Computed values

baddeleyite (zirconium oxide), W incorporated on the Zr sublattice, net spin 1 μB at charge +1 and 2 μB at charge 0
functional: DD-r2SCAN
remark: such values missed their lab check
vertical emission energy if radiative (electron capture at charge +1): 1.21 eV
vertical photoionization energy (electron release from charge 0): 3.21 eV

reactant complex of the gas-phase abstraction Ru(CH2CHCHCH2)(PhEt) + H → Ru(cyclo[C(CH2CH2)CHCHCHCHCH])(CH2CHCHCH2) + H2, doublet; PhEt: ethylbenzene
functional: PW6B95-D3(BJ)//ωB97X-D3(BJ)
remark: not checked against measurements
enthalpy at 298 K relative to the separated reactants: -79.0 kJ/mol

amorphous In-Ga mixed oxide with a molar In-to-Ga ratio of 2:1, O atom (neighbours Ga at 1.86 Å (which has 4 O), Ga at 1.88 Å (4 O), In at 2.08 Å (5 O); 1.87 Å from the defect) at an O vacancy (charge +2; the missing O was bonded to 3 In and 1 Ga; nearest metals Ga at 2.1 Å, In at 2.4 Å, In at 2.6 Å, Ga at 3.2 Å and In at 3.3 Å)
functional: r2SCAN meta-GGA
remark: not checked against measurements; a learned potential made the glass; without the cell's charged background, about 0.2 eV higher per unit of positive charge; with the core hole its sign may differ
initial-state O 1s binding-energy shift (relative to its element's mean in the defect-free film): 0.68 eV
initial-state O 1s binding-energy shift (relative to the same atom without the defect): 0.89 eV

CNH* → CN* + H* on the Sc/Si-terminated ScSi(010) surface (lattice constants c < a < b)
functional: r2SCAN+rVV10//rev-vdW-DF2
remark: the same calculation in rev-vdW-DF2 missed its lab check
activation barrier from the adsorbed reactant: 1.20 eV

tetragonal CaBe2Ge2 [P4/nmm, no. 129], r2SCAN structure
functional: PBEsol + Boltzmann transport with a constant mean free path
remark: not checked against measurements
transverse orbital magnetoresistance Δρ/ρ (averaged over three axes, with field times mean free path at 100 T nm): 1.9 %
transverse orbital magnetoresistance Δρ/ρ (averaged over three axes, with field times mean free path at 1000 T nm): 77 %
longitudinal orbital magnetoresistance Δρ/ρ (averaged over three axes, with field times mean free path at 100 T nm): 0.73 %
longitudinal orbital magnetoresistance Δρ/ρ (averaged over three axes, with field times mean free path at 1000 T nm): 11 %

gas-phase reaction WF5(OEt) → WF5 + OEt
functional: PBE0-D3(BJ)
W-O distance to the leaving ligand in the reactant: 1.807 Å
total Wiberg-Mayer bond order to the leaving ligand: 1.14
relaxed force constant of the bond that breaks: 518 N/m
Bader charge on the leaving ligand in the reactant: -0.37 e
electronic dissociation energy to unrelaxed fragments: 501 kJ/mol

beta-Si3N4 [P63/m], Sb on Si's site, charge +1, no free-carrier scattering, 1e20 defects/cm³, averaged over directions
functional: PBEsol (partly with r2SCAN force constants) + T-matrix and Boltzmann transport
remark: the same calculation in r2SCAN missed its lab check on dopants that give free carriers; the defect's scattering is probably a little low; may not be converged in the phonon mesh; this method makes the pure crystal's conductivity far too high
lattice thermal conductivity at 300 K (with only the defect's force-constant change): 106 W/(m K)

InP(100)-(2×2), ending in P dimers with one H each, etch step *In + *PH + HF(g) + HF(g) → *In-F + *PH-H + HF(g) (HF splitting its H-F bond over In and PH, with a second HF as the proton's relay), 1.39 nm² cell
functional: transition-state theory on RPBE//r2SCAN+rVV10
remark: not checked against measurements
log10 of the rate constant of crossing the barrier in s⁻¹ (from the adsorbed state, 25 °C): -1.2
log10 of the rate constant of crossing the barrier in s⁻¹ (from the adsorbed state, 250 °C): 4.6
log10 of the rate constant of crossing the barrier in s⁻¹ (from the adsorbed state, 600 °C): 7.8

polar Pca2₁ phase of Hf0.5Zr0.5O2 with 12.5 cat.% La and 12.5 cat.% Ta, stress-free, one quasi-random Hf12Zr12La4Ta4O64 cell, uniform polarization reversal with oxygen crossing the cation planes, through Pbcm
functional: DFT (PBEsol)
remark: not checked against measurements; the polar phase is strongly distorted
switching barrier: 128.0 meV per formula unit
energy of the reversed state relative to the start, with the dopants left in place: 3.2 meV per formula unit
spontaneous polarization (half the charge switched along c): 77.1 μC/cm²

(2×1) phase of H-covered Si(001), reaction SnCl4(g) + H* → SnCl3* + HCl(g) (exchange with a surface group; the two bonds swap partners) at a surface Si atom, 2.36 nm² cell
functional: rev-vdW-DF2//r2SCAN+rVV10
remark: not checked against measurements
adsorption energy before reaction (negative if bound): -0.36 eV

RuO(tmm) adsorbed on Ru(10-15), tmm: trimethylenemethane
functional: rev-vdW-DF2
remark: this method missed its lab check
formation energy (against Ru(s), CH4(g), H2O(g) and H2(g)): 1.63 eV

gaseous Si(CF3)Cl3, name: trichloro(trifluoromethyl)silane
functional: binary-encounter-Bethe (BEB) theory on Hartree-Fock orbitals with an ωB97M-V threshold
remark: not checked against measurements
peak total electron-impact ionization cross section: 14.4 Å²
electron energy at the peak of the ionization cross section: 88 eV

interstitial H near the interface of Si3N4 on Si(001), 0.5 Å into the Si from interface 1, bonded to 1 N at charge +1, bonded to 1 Si at charge -1
functional: HSE06 hybrid DFT
remark: one site in one model; its depth differs with its charge
net spin moment (charge state -1): 0.00 μB
length of the H atom's shortest bond, to Si (charge state -1): 1.5 Å
intrinsic atomic orbital (IAO) charge of the H atom (charge state -1): -0.24 e

amorphous SiO2 with 4.1 OH per nm², reaction C2H3O2* + H2O → AcOH + OH* at a full inhibitor layer of acetic acid (bound by AcOH + OH* → C2H3O2* + H2O; 3.4 per nm²), 1.45 nm² cell, gas at 10 Pa
functional: transition-state theory on optB88-vdW//r2SCAN+rVV10
remark: r2SCAN+rVV10 missed its lab check on layers' densities and losses; one patch of a glass that a learned potential made; the loss may only thin the layer; the saddle covers only part of the step; the slab has a lower form
log10 of the net rate per site in s⁻¹, ignoring competing reactions (150 °C): 0.3
log10 of the net rate per site in s⁻¹, ignoring competing reactions (250 °C): 0.3
log10 of the net rate per site in s⁻¹, ignoring competing reactions (350 °C): 0.2
log10 of the net rate per site in s⁻¹, ignoring competing reactions (450 °C): 0.2

amorphous In-Ga-Zn oxide (In:Ga:Zn = 4:2:3), O atom (bonded to 2 In and 1 Zn at 1.96 to 2.08 Å), defect-free, quenched sample 5
functional: r2SCAN with semicore states
remark: such values missed their lab check; a learned potential made the glass
quadrupole coupling C_Q of ¹⁷O: 3.74 MHz

Rh(PF3)2(a) → Rh(PF3)(a) + PF3(a), RhAl(110), Al/Rh termination
functional: rev-vdW-DF2
remark: this method missed its lab check; an earlier saddle may be higher
activation barrier from the adsorbed reactant: 0.62 eV